Computed values

TaFeIr2 (No. 119) by optB88-vdW (remark: not the ground state; doubtful: it includes the strain energy of another functional's geometry) -> formation energy -0.4 eV/atom
GdGa3O6 (R3), +1.2% uniaxial strain along [0001] by hybrid DFT (HSE06) -> lowest optical phonon at the zone centre (negative if imaginary) 128.0 cm⁻¹